## intermetallic ScPdZn in Cmcm, #63, neutral v_Pd defect
DFT (r2SCAN) results
change of the net moment by a vacancy: 0.00 μB

## MAX-phase GaTi2N, neutral v_N defect
DFT (r2SCAN) results
change of the net moment by a vacancy: 1.49 μB